With DD-r²SCAN, we obtain for a complex of an oxygen monovacancy and nitrogen at the oxygen position in alpha-Al2O3 (R-3c) (net spin 1 μB at charge +2 and 0 μB at charge +1, in a metastable form at charge +2) a mass-weighted structural difference ΔQ = (Σ m_i ΔR_i²)^½ between charge states +2 and +1 of 1.68 amu^½ Å and a maximum ionic displacement between the +2 and +1 charge states of 0.15 Å.
Calculations on the etch step *InCl + Cl2(g) → *InCl-Cl + Cl (on 1 As), where Cl is shared with In (Cl2 splitting its Cl-Cl bond; once the site has reacted with 1 Cl2) on clean (110) surface of InAs (1.57 nm² cell) with rev-vdW-DF2//r²SCAN+rVV10 (remark: not checked against measurements; a barrierless path may exist; a higher saddle may lie on the way; a lower path may exist; the saddle covers only a later part of the step) yield an energy barrier from the start of the reaction path of 0.32 eV and a transition state energy with respect to the separated reactants of -2.13 eV.
With r²SCAN with HSE06 band edges, we obtain for lithium at the carbon position in Si2CN4 (Aea2) (remark: such peaks were too low in GaN) an emission peak energy for radiative electron capture in charge state +1 of 1.45 eV.
Calculations on an In atom (bonded to 6 O; to 4 O without the defect; 2.60 Å from the defect) at interstitial H (charge +1; as a hydroxyl; nearest metals Zn at 2.4 Å, Zn at 2.5 Å, In at 2.6 Å, In at 2.9 Å and Zn at 2.9 Å) in amorphous In-Zn-O with In:Zn = 1:3 with DFT-r2SCAN (remark: such values missed their lab check, which had only other elements; a learned potential made the glass; includes a lasting rearrangement of the glass) yield a nuclear quadrupole interaction constant C_Q(¹¹⁵In) of -221 MHz and a quadrupolar asymmetry of 0.89.
With B3LYP-D4/C-PCM, we obtain for the aqueous oxidation of the Si-H bond of SiH(SiH3)F-H (a cluster model of silicon) by HO2⁻ (3 further explicit waters, etchant at 1 mol/L, multistep oxidation) (remark: this method missed its lab check) a free-energy increase ΔG at 25 °C between the two states identified by ωB97M-V as setting the barrier of 51.2 kJ mol⁻¹.
With ωB97M-V/C-PCM//B3LYP-D4, we obtain for the cleavage of the Si–N bond of the silicon nitride cluster model SiF3-N(SiH3)2 by H3PO4 in aqueous solution (no further explicit waters, etchant at 1 mol/L, associative path) (remark: this method missed its lab check) a Gibbs free energy of the product complex relative to the separated reactants at 25 °C of 11.3 kJ mol⁻¹.
Calculations on Mg-doped 4H-SiC (P6₃mc, 3.0×10²¹ cm⁻³, 6.25% of Si sites substituted) (periodic array of neutral dopants, site beside 4 C (quasi-cubic), at the undoped r2SCAN lattice, site symmetry 3m, no spin-orbit coupling) with TASK on r²SCAN geometries (remark: not checked against measurements; another form is close in energy, and other methods may prefer it; one dopant per cell can't show mixed charge states) yield a number of free carriers per dopant atom in the host bands of 0.00.
With DFT (LDA), we obtain for a bilayer of α-In2Se3-type Al2Te3 (fourfold side down) in AbBcA CaAbC stacking (sites lettered from the bottom, anions in capitals) (remark: not checked against measurements; rough, as the gap is nearly or fully closed) a valence-band maximum (VBM) vs. vacuum above the slab of -5.699 eV and an energy of the conduction band bottom with the top-side vacuum level set to zero of -5.704 eV.